DFT results

compound	system	method	⁶⁹Ga quadrupole coupling constant [MHz]	local spin population from Voronoi analysis [electrons]
GaN	complex of iron substituting for gallium and a lithium interstitial defect (Fe(Ga)–Li(i)), charge +1, spin 5/2, about Cs symmetry, nucleus: Ga with 4 N at 1.94 to 1.95 Å, 3.2 Å from the atom with the most spin, mean of 2 alike	r²SCAN on HSE06 geometries	-2.67	0.011